Zr$_4$HfN$_6$ (No. 12) by the RPA on the rivals' mixture (on r²SCAN's orbitals) => energy above the rivals' mixture by the RPA 36 meV per atom
Mo5Ge3 (I4/mcm) by the RPA on the rivals' mixture (on r²SCAN's orbitals) => energy above the rivals' mixture by the RPA 20 meV per atom
Sc$_3$GeN$_2$ (No. 194) by the RPA on the rivals' mixture (on r²SCAN's orbitals) => energy above the rivals' mixture by the RPA 57 meV per atom
MoTiN$_2$ (No. 59) by the RPA on the rivals' mixture (on r²SCAN's orbitals) => energy above the rivals' mixture by the RPA 38 meV per atom
ZrHf$_5$N$_5$ (No. 12) by the RPA on the rivals' mixture (on r²SCAN's orbitals) => energy above the rivals' mixture by the RPA 55 meV per atom
Zr$_4$Sc$_5$N$_{10}$ (No. 12) by the RPA on the rivals' mixture (on r²SCAN's orbitals) => energy above the rivals' mixture by the RPA 43 meV per atom
GaHf$_4$N$_2$ (No. 63) by the RPA on the rivals' mixture (on r²SCAN's orbitals) => energy above the rivals' mixture by the RPA 55 meV per atom
Pb$_2$Pt (No. 140) by the RPA on the rivals' mixture (on r²SCAN's orbitals) => energy above the rivals' mixture by the RPA 4 meV per atom
Ti$_8$C$_2$N (No. 12) by the RPA on the rivals' mixture (on r²SCAN's orbitals) => energy above the rivals' mixture by the RPA 96 meV per atom